| formula | symmetry | theory | mean atomic volume [Å^3/atom] |
|---|---|---|---|
| CuAgCdSnS4 | I-4 | DFT (r2SCAN) | 22.8 |